DFT results

| compound | space group | method | result | expt. |
|---|---|---|---|---|
| LaAg3(CN)6·3H2O | P63/mcm | r2SCAN+rVV10 | number of 1s electrons per hydrogen atom in filled states 0.4; occupied H 1s band centre relative to the VBM -8.03 eV | - |
| C1 K1 N1 Se1 | P21/c | r2SCAN+rVV10 | distance to the convex hull 153 meV per atom; atomisation energy per atom 4.45 eV per atom; volumetric mass density 2.57 g cm⁻³ | density 2.347 g/cm³ |
| Mo2Rh5Ir | Amm2 | r2SCAN meta-GGA | stiffness coefficient c44 162 GPa; stiffness coefficient c55 135 GPa; stiffness coefficient c66 130 GPa | - |
| Ag2 Bi1 Br8 Cs3 | P-3m1 | r2SCAN+rVV10 | Vzz at the Ag nucleus -11.3 ×10²¹ V/m²; asymmetry parameter of the electric field gradient at Ag 0.00; Vzz at the Bi nucleus -0.27 ×10²¹ V/m²; asymmetry parameter of the electric field gradient at Bi 0.00; modulus of the bismuth nuclear quadrupole coupling e²Qq/h 2.74 MHz; highest Bi NQR frequency 0.457 MHz | - |
| Al3 Ca2 Ru1 | R-3m | r2SCAN meta-GGA | modulus of the ruthenium nuclear quadrupole coupling e²Qq/h 5.19 MHz; highest Ru NQR frequency 1.56 MHz; Vzz at the Al nucleus -2.77 ×10²¹ V/m²; asymmetry parameter of the electric field gradient at Al 0.06; modulus of the aluminum nuclear quadrupole coupling e²Qq/h 9.83 MHz; highest Al NQR frequency 2.95 MHz | - |
| B2 Hg3 O6 | R-3c | r2SCAN+rVV10 | energy offset between the first and second valence bands 0.00 eV | - |
| Fe2 Mo3 Na1 O12 | P-1 | r2SCAN+U | stiffness coefficient c24 -4.5 GPa; stiffness coefficient c25 2.8 GPa; stiffness coefficient c26 -8.4 GPa; stiffness coefficient c34 8.0 GPa; stiffness coefficient c35 9.0 GPa; stiffness coefficient c36 -9.3 GPa | - |
| Co1 Fe3 V1 | P21/m | r2SCAN meta-GGA | electronic DOS at the Fermi energy 0.48 per eV per atom | - |
| Fe1 Ga2 Hf3 Zr3 | P-62m | r2SCAN meta-GGA | E_f -0.35 eV per atom | - |
| P2 Se1 Zr1 | Pm | r2SCAN+rVV10 | resistivity–mean free path product along the worst axis 825 ×10⁻¹⁶ Ω m² | - |
| Ca2 Pd3 Sb2 | C2/m | r2SCAN meta-GGA | first-neighbor distance r(Pd–Sb) 2.70 Å; dNN(Pd–Pd) 2.80 Å; first-neighbor distance r(Ca–Pd) 3.06 Å | - |
| Al1 Co1 Pd1 Zr1 | F-43m | r2SCAN with spin–orbit coupling | magnetocrystalline anisotropy constant -0.18 MJ/m³; MAE -0.068 meV per magnetic atom | - |
| Bi1 Ga1 Mg6 | Amm2 | r2SCAN meta-GGA | number of 6p electrons per bismuth atom in filled states 4.4; bismuth 6p band centre (filled states only, Fermi level at zero) -3.35 eV | - |
| In1 La1 O4 Sr1 | Pca21 | r2SCAN shifted to the HSE06 gap | direct-transition absorption onset at α = 1 × 10⁴ cm⁻¹ 4.83 eV; theoretical absorption edge offset above Eg 0.52 eV; direct-transition absorption onset at α = 10 × 10⁴ cm⁻¹ 5.41 eV; 589 nm absorption coefficient due to k-conserving transitions 0.00 per μm; theoretical maximum power conversion efficiency of a 0.5 μm thick solar cell from direct absorption 0.0 % | - |
| Rh3 Ti5 | Im-3m | r2SCAN meta-GGA | small-sphere absorption in water over the 400–700 nm range 16 μm²/μm³; small-sphere absorption in water over the 700–1350 nm range 3.3 μm²/μm³ | - |
| Nb1 Te4 W1 | Cm | r2SCAN+rVV10 | λ at the reflectance dip 700 nm; dip reflectivity R_dip 36 % | - |
| LiH2At | Cmcm | r2SCAN+rVV10 | distance to the convex hull 18 meV per atom; volumetric mass density 4.31 g cm⁻³; ΔHf (incl. SOC) -0.497 eV per atom | - |
| Al4As2O9 | Pbam | r2SCAN meta-GGA | number of 2p electrons per oxygen atom in filled states 5.1; occupied O 2p band centre relative to the VBM -3.33 eV | - |
| Au2 Eu1 Sb2 Sr1 | P-3m1 | r2SCAN+rVV10 | R(450 nm) 47 %; R(550 nm) 53 %; R(633 nm) 51 %; R(650 nm) 49 % | - |
| Cu1 Rh1 S4 Sn1 | Imma | r2SCAN shifted to the HSE06 gap | theoretical absorption edge offset above Eg 0.26 eV; direct-transition absorption onset at α = 10 × 10⁴ cm⁻¹ 2.13 eV; 589 nm absorption coefficient due to k-conserving transitions 8.5 per μm; theoretical maximum power conversion efficiency of a 0.5 μm thick solar cell from direct absorption 22.7 % | - |
| K2 O9 Si3 Sn1 | R3 | r2SCAN meta-GGA | stiffness coefficient c11 113 GPa; stiffness coefficient c12 25.6 GPa; stiffness coefficient c13 19.3 GPa; stiffness coefficient c33 93.4 GPa; stiffness coefficient c44 45.8 GPa; stiffness coefficient c14 -6.2 GPa | - |
| Ba1 P1 Pt1 | P21/c | r2SCAN+rVV10 | ε2 at 0.5 eV excluding the intraband (Drude) term 1.3; ε2 at 0.75 eV excluding the intraband (Drude) term 4.5; ε2 at 1 eV excluding the intraband (Drude) term 11; ε2 at 1.25 eV excluding the intraband (Drude) term 23; ε2 at 1.5 eV excluding the intraband (Drude) term 21; ε2 at 2 eV excluding the intraband (Drude) term 14 | - |
| In1 P2 Rb3 | P-1 | HSE06 hybrid DFT | theoretical band gap 1.15 eV | - |
| AgPuBr6 | C2/m | r2SCAN+rVV10 | in-plane electron mass 6.1 m_0; me* (DOS) 8.7 m_0; effective conduction band density of states (300 K) 6.4e+20 per cm³; energy separation to the next conduction band of the same spin 0.00 eV; effective hole mass 2.1 m_0; in-plane hole effective mass 1.4 m_0 | - |